Formula  Symmetry  System  Functional  Energy relative to fcc [meV per atom]
hcp Ca  P6$_{3}$/mmc  initial space group Cmcm  MACE-MPA-0 (machine-learned potential)  0.44